First-principles data

We ran HSE06 on CaLa5 in P4/mmm and found that its computed band gap is 0.00 eV.

When Bi2RhY in C2/m is calculated with SOGGA, the DOS within ~0.2 eV of E_F is 0.715 states/eV per atom.